{"compound": "monoclinic BaHfAs2O8", "space_group": "C2/m", "method": "HSE06", "theoretical E_g [eV]": 6.06}
{"compound": "SrNiGe2", "space_group": "Cmcm", "system": "(001) surface, 6.3 Å film", "method": "N12", "remark": "doubtful: it includes the strain energy of another functional's geometry", "surface energy [J/m2]": 1.01}